Calculated properties

## SnPb2STe2 [C2/c]
HSE12 results
remark: doubtful: it includes the strain energy of another functional's geometry
total energy with respect to the Imm2-ordered phase: 6.669 meV per atom

## Ge2SnSSe2 [C2], C2 order with 56% unlike pairs
optB86b-vdW results
remark: doubtful: it includes the strain energy of another functional's geometry
total energy with respect to the Imm2-ordered phase: -4.169 meV per atom